Calculations on Ba2Ta2O7 (Imma) with r2SCAN yield an electron effective mass along b of 0.59 m₀, an electron effective mass m_e* along the a direction of 0.80 m₀ and a m_e* along c of 0.98 m₀. With r2SCAN+rVV10, we obtain for C12H12F6N2O4Si (P2_1/c) a m_e* (11° from a*) of 3.1 m₀, an electron effective mass along b of 4.9 m₀ and an electron effective mass in a direction tilted 11 degrees from the c axis of 7.2 m₀. Calculations on CaAl2TeO6 (C2/c) with r2SCAN yield an electron effective mass along b of 1.7 m₀, an electron effective mass in a direction tilted 8 degrees from the c axis of 1.9 m₀ and a m_e* (8° from a*) of 14 m₀. With r2SCAN, we obtain for NaLiGe4O9 (Pca21) a m_e* along c of 0.39 m₀, an electron effective mass m_e* along the a direction of 0.42 m₀ and an electron effective mass along b of 0.43 m₀. With r2SCAN, we obtain for CaSn2O5 (P-1) an effective electron mass along a direction 13° from [010] of 0.32 m₀, a m_e* (14° from a*) of 0.34 m₀ and an electron effective mass along a direction 8° from the reciprocal axis c* of 0.37 m₀. Calculations on AgTeO3 (P2_1/c) with r2SCAN yield an electron effective mass in a direction tilted 6 degrees from the a axis of 1.8 m₀, an electron effective mass along a direction 6° from the reciprocal axis c* of 2.6 m₀ and an electron effective mass along b of 2.8 m₀. With r2SCAN, we obtain for Ag2MnGeS4 (I-4) an electron effective mass in the ab plane of 0.29 m₀ and a m_e* along c of 0.38 m₀. Calculations on manganese molybdate (Cmcm) with r2SCAN+U yield an electron effective mass m_e* along the a direction of 5.6 m₀, an electron effective mass along b of 9.7 m₀ and a m_e* along c of 14 m₀. With r2SCAN, we obtain for Ba2ScGaO5 (Imma) an electron effective mass along b of 0.37 m₀, a m_e* along c of 0.79 m₀ and an electron effective mass m_e* along the a direction of 0.92 m₀. Calculations on CaSiF6·2H2O (P2_1/c) with r2SCAN yield an electron effective mass along a direction 10° from the reciprocal axis c* of 0.57 m₀, an electron effective mass in a direction tilted 10 degrees from the a axis of 0.59 m₀ and an electron effective mass along b of 0.61 m₀. With r2SCAN, we obtain for BiOF (R-3m) an electron effective mass in the ab plane of 0.53 m₀ and a m_e* along c of 0.62 m₀. Calculations on SrPb3S4 (Cmmm) with r2SCAN+rVV10 yield an electron effective mass m_e* along the a direction of 0.15 m₀, a m_e* along c of 0.15 m₀ and an electron effective mass along b of 0.66 m₀. With r2SCAN, we obtain for RbK2Pb2F7 (C2/m) an electron effective mass in a direction tilted 4 degrees from the c axis of 0.57 m₀, an electron effective mass along b of 0.95 m₀ and a m_e* (4° from a*) of 1.0 m₀. With r2SCAN+rVV10, we obtain for Cs5OCl2F (Cmc2_1) an electron effective mass m_e* along the a direction of 0.42 m₀, a m_e* along c of 0.43 m₀ and an electron effective mass along b of 0.44 m₀. With r2SCAN+U+rVV10, we obtain for CdCo2Br6 (C2/m) an electron effective mass along b of 5.5 m₀, an effective mass of electrons in the [101] direction of 6.9 m₀ and an effective electron mass at 13° to the [10−1] direction of 12 m₀. Calculations on lanthanum oxytelluride (I4/mmm) with r2SCAN yield an electron effective mass in the ab plane of 1.5 m₀ and a m_e* along c of 3.1 m₀. With r2SCAN+U, we obtain for SrCr(PO4)2 (C2/m) an electron effective mass m_e* along the a direction of 0.54 m₀, an electron effective mass along b of 5.0 m₀ and an effective electron mass along c* of 21 m₀. Calculations on TlNpTaO6 (Imma) with r2SCAN yield an electron effective mass along b of 2.0 m₀, a m_e* along c of 4.9 m₀ and an electron effective mass m_e* along the a direction of 10 m₀. With r2SCAN+rVV10, we obtain for Rb2AcUTe4 (P2/m) an electron effective mass along b of 0.42 m₀, an electron effective mass in a direction tilted 8 degrees from the a axis of 0.49 m₀ and an electron effective mass along a direction 8° from the reciprocal axis c* of 0.78 m₀. Calculations on C3H3N7O3 (P-1) with r2SCAN+rVV10 yield an effective electron mass at 26° to the [111] direction of 20 m₀, an effective electron mass at 13° to the [1−10] direction of 30 m₀ and an electron effective mass in a direction tilted 19 degrees from the c axis of 44 m₀. Calculations on RbMo2O2F9 (P2/c) with r2SCAN+rVV10 yield an electron effective mass in a direction tilted 3 degrees from the a axis of 11 m₀. With r2SCAN, we obtain for triclinic samarium borate an electron effective mass in a direction tilted 10 degrees from the c axis of 2.0 m₀, an effective electron mass along a direction 32° from [010] of 2.8 m₀ and a m_e* (33° from a*) of 4.4 m₀. With r2SCAN+rVV10, we obtain for Rb2CdSnCl6 (R-3) an electron effective mass in the ab plane of 0.40 m₀ and a m_e* along c of 0.45 m₀. With r2SCAN, we obtain for Li2HgGeF8 (C2/m) an electron effective mass in a direction tilted 2 degrees from the a axis of 0.46 m₀, an electron effective mass along a direction 2° from the reciprocal axis c* of 0.91 m₀ and an electron effective mass along b of 0.99 m₀. Calculations on Na2SrV4O12 (P4/nbm) with r2SCAN yield an electron effective mass in the ab plane of 34 m₀. With r2SCAN, we obtain for lutetium metaphosphate (Cc) an effective electron mass at 17° to the [101] direction of 0.55 m₀ and an electron effective mass perpendicular to that direction of 0.54 m₀. With r2SCAN, we obtain for Li2MoO3(TeO3) (P2_1/c) an electron effective mass in a direction tilted 17 degrees from the a axis of 2.9 m₀, an electron effective mass along a direction 17° from the reciprocal axis c* of 5.2 m₀ and an electron effective mass along b of 27 m₀. With r2SCAN+rVV10, we obtain for Rb3PaPu3Se8 (R-3m) an electron effective mass in the ab plane of 30 m₀. Calculations on Cd2PoSe (P-4m2) with r2SCAN+rVV10 yield an electron effective mass in the ab plane of 0.030 m₀ and a m_e* along c of 0.047 m₀. Calculations on ordered SnSe0.5S1.5 (Pmn2_1) with r2SCAN+rVV10 yield an electron effective mass m_e* along the a direction of 0.35 m₀, an electron effective mass along b of 0.37 m₀ and a m_e* along c of 0.60 m₀. Calculations on Ba2Gd(BO3)2Cl (P2_1/m) with r2SCAN yield an effective electron mass at 13° to the [101] direction of 1.6 m₀, an electron effective mass along b of 1.7 m₀ and an effective electron mass at 18° to the [10−1] direction of 2.4 m₀. With r2SCAN, we obtain for MgMnMo2N4 (P2/c) an electron effective mass along b of 1.2 m₀, a m_e* (9° from a*) of 2.7 m₀ and an electron effective mass in a direction tilted 9 degrees from the c axis of 3.8 m₀.